Simulation summary

When Ge on Al's site next to Ge on Al's site in wurtzite AlN (P63mc) (charge +1, spin 1/2, about Cs symmetry, nucleus: N with 3 Al at 1.90 to 1.91 Å and 1 Ge at 1.94 Å, 1.94 Å from the atom with the most spin, mean of 2 alike) is calculated with r2SCAN on HSE06 geometries (remark: this charge is never the stable one; in a test radical the isotropic part was over 25% off the all-electron value), the a_iso(¹⁴N) is 38.3 MHz and the nitrogen-14 anisotropic hyperfine parameter (A∥ − a)/2 is 2.96 MHz.